PET-OMat-S (machine-learned potential) predicts that YAl$_{3}$N$_{4}$ [R3m] has a volume per atom of 12.4 Å³/atom.